{"compound": "CaZnBr4", "space_group": "I41/a, no. 88", "method": "r2SCAN+rVV10", "ω_max(Γ) without LO-TO splitting [cm^-1]": 218, "wavenumber of the most intense Raman band in the 120–400 cm⁻¹ region [cm^-1]": 183, "scattering efficiency S of the strongest band at Raman shifts from 120 to 400 cm⁻¹ [10⁻⁹ per cm and steradian]": 150.9, "Raman efficiency summed over all non-longitudinal modes between 120 and 400 cm⁻¹ [10⁻⁹ per cm and steradian]": 204.1, "fraction of the full spectrum's integrated Raman intensity due to the strongest line from 120 to 400 cm⁻¹ [%]": 38}